According to r²SCAN+rVV10, the band of the N-C stretch of CH2 bonded to C and N (mixed with the rock of CH3 bonded to C; C-C stretch of CH3 bonded to C; the 3rd highest in wavenumber of 3 such; one mode per cell) at the reacting site before the step O-H* + O-Hf(NEtMe)3* → (O)2Hf(NEtMe)2* + HNEtMe (earlier: Hf(NEtMe)4 binds at O-H and loses NEtMe as HNEtMe) on amorphous SiO2 with 4.1 OH per nm² (1.5 nm² cell) (remark: such values missed their lab check in r2SCAN+rVV10; one small patch, and a learned potential made the glass) has a harmonic wavenumber of 885 cm⁻¹ and a harmonic frequency ω of the deuterated analog (D for H) of 721 cm⁻¹.

According to DFT-PBEsol, the band of the symmetric N-C stretch of CH3 bonded to N (the lower in wavenumber of 2 such; one mode per cell) at the reacting site after the step SiMe2(NMe2)2 → SiMe2(NMe2)* + NMe2* on HfO₂(1̄11) (monoclinic, clean surface) (in-plane cell area of 1.3 nm²) (remark: such values missed their lab check in r2SCAN+rVV10; the product may have lower forms) has a harmonic wavenumber of 926 cm⁻¹.

According to r²SCAN+rVV10, the band of the scissor of NH2 bonded to Si (4 modes per cell) at the reacting site before the step N-H* + Hf(NMe2)4 → N-Hf(NMe2)3* + HNMe2 on β-Si₃N₄(101̄0) surface terminated with 4.5 NH₂ and 4.5 NH per nm² (in-plane cell area of 1.3 nm²) (remark: such values missed their lab check in r2SCAN+rVV10) has a harmonic vibrational frequency (intensity-weighted average) of 1583 cm⁻¹ and a harmonic frequency ω of the deuterated analog (D for H) of 1178 cm⁻¹.

At the DFT-PBEsol level, the band of the antisymmetric Si-C stretch of CH3 bonded to Si (mixed with the rock of CH3 bonded to Si; 2 modes per cell) at the reacting site after the step Si-H* + SiMe3(NMe2) → Si-SiMe3* + HNMe2 on Si(110), with one H on each top Si atom (1.3 nm² cell) (remark: the product may have lower forms) shows a harmonic vibrational frequency (intensity-weighted average) of 667 cm⁻¹.

According to rev-vdW-DF2, the band of the twist of CH2 bonded to N and Ru (mixed with the rock of CH2 bonded to N and Ru; rock of CH3 bonded to N; one mode per cell) at the reacting site after the step NMe2* → MeN=CH2* + H* (earlier: NMe2 is adsorbed alone) on uncovered (0001) face of ruthenium (in-plane cell area of 1.0 nm²) (remark: such values missed their lab check in r2SCAN+rVV10; the product may have lower forms) has a harmonic wavenumber of 1117 cm⁻¹.